Computed values

With DFT (LDA), we obtain for polar orthorhombic ZrO2 (space group 29) with a cation-site Ti fraction of 12.5% (single-domain (111) epitaxial film at -2% in-plane biaxial strain, single Zr28Ti4O64 SQS, 1 ∥ long axis, 3 ∥ polarization defined relative to the fluorite phase) (remark: not checked against measurements) a substrate-clamped piezoelectric constant d33,f in the out-of-plane direction of -2.83 pm/V. Calculations on Al-doped polar orthorhombic HfO2 (Pca2₁) with Al on 6.25% of cation sites and charge-compensating vacancies on 1.56% of O sites (single-domain (111) epitaxial film at +1% in-plane biaxial strain, single Hf30Al2O63 SQS, 1 ∥ long axis, 3 ∥ polarization defined relative to the fluorite phase) with DFT (PBEsol) (remark: not checked against measurements) yield a substrate-clamped piezoelectric constant d33,f in the out-of-plane direction of -2.17 pm/V. Calculations on Ca-Ta co-doped wurtzite GaN with 33.3% Ca and 16.7% Ta on the cation sites (unstressed single-domain crystal, disorder represented by a single Ga24Ca16Ta8N48 quasirandom cell) with DFT (r2SCAN) (remark: the same calculation in r2SCAN+rVV10 missed its lab check; functionals disagree widely) yield a piezoelectric strain coefficient d33,f of a laterally clamped film, along c of 7.35 pm/V. With DFT (r2SCAN), we obtain for polar orthorhombic (Pca21) Hf0.5Zr0.5O2 with Gd on 6.25% of the cation sites and compensating vacancies on 1.56% of the O sites ((111) film at -1% biaxial strain, one quasi-random Hf15Zr15Gd2O63 cell, single domain, axis 1 the long one and 3 along the polarization as counted from fluorite) (remark: not checked against measurements) a substrate-clamped piezoelectric constant d33,f in the out-of-plane direction of -3.16 pm/V. With hybrid DFT (HSE06), we obtain for polar orthorhombic HfO2 (space group 29) with a cation-site Ti fraction of 18.8% (at zero stress, single quasirandom Hf26Ti6O64 supercell without domain walls, tensor axes: 1 long axis, 3 along P (P = 0 in fluorite)) (remark: not checked against measurements; functionals disagree widely) a piezoelectric strain coefficient d33,f of a laterally clamped film, along c of -8.53 pm/V. Calculations on Mg-Zr co-doped wurtzite AlN with 8.33% Mg and 8.33% Zr on the cation sites ((0001) film, -3% biaxial strain, one Al40Mg4Zr4N48 SQS, single-domain) with DFT (LDA) (remark: the same calculation in r2SCAN+rVV10 missed its lab check) yield a substrate-clamped piezoelectric constant d33,f in the out-of-plane direction of 3.84 pm/V. Calculations on Sr-doped polar orthorhombic HfO2 (Pca2₁) with Sr on 3.12% of cation sites and charge-compensating vacancies on 1.56% of O sites (single-domain (111) epitaxial film at -2% in-plane biaxial strain, single Hf31SrO63 SQS, 1 ∥ long axis, 3 ∥ polarization defined relative to the fluorite phase) with DFT (PBEsol) (remark: not checked against measurements) yield a substrate-clamped piezoelectric constant d33,f in the out-of-plane direction of -3.49 pm/V. Calculations on polar orthorhombic (Pca21) ZrO2 ((001) film at -2% biaxial strain, single domain, axis 1 the long one and 3 along the polarization as counted from fluorite) with DFT (PBEsol) (remark: not checked against measurements) yield a substrate-clamped piezoelectric constant d33,f in the out-of-plane direction of -2.28 pm/V. Calculations on Zn-Si co-doped wurtzite AlN with 8.33% Zn and 8.33% Si on the cation sites ((0001) film, +1% biaxial strain, one Al40Zn4Si4N48 SQS, single-domain) with DFT (r2SCAN) (remark: the same calculation in r2SCAN+rVV10 missed its lab check) yield a substrate-clamped piezoelectric constant d33,f in the out-of-plane direction of 4.35 pm/V. Calculations on Y-doped polar orthorhombic ZrO2 (Pca2₁) with Y on 12.5% of cation sites and charge-compensating vacancies on 3.12% of O sites (single-domain (001) epitaxial film at +2% in-plane biaxial strain, single Zr28Y4O62 SQS, 1 ∥ long axis, 3 ∥ polarization defined relative to the fluorite phase) with DFT (LDA) (remark: not checked against measurements; a more distorted form of the stress-free polar phase is lower) yield a substrate-clamped piezoelectric constant d33,f in the out-of-plane direction of -5.23 pm/V. With DFT (LDA), we obtain for wurtzite GaN with Gd on 8.33% of the cation sites ((0001) film at +2% biaxial strain, one quasi-random Ga44Gd4N48 cell, single domain) (remark: the same calculation in r2SCAN+rVV10 missed its lab check) a substrate-clamped piezoelectric constant d33,f in the out-of-plane direction of 4.58 pm/V. Calculations on wurtzite AlN ((0001) film at +1% biaxial strain, single domain) with r2SCAN+rVV10 (remark: not checked against measurements) yield a substrate-clamped piezoelectric constant d33,f in the out-of-plane direction of 4.78 pm/V.